With SCAN, we obtain for HfZrTi2Si3Ge (space group Pm, no. 6) (remark: doubtful: it includes the strain energy of another functional's geometry) a mixing enthalpy with respect to Pm HfTi3Si3Ge and Pm HfZr3Si3Ge of 15.78 meV/atom.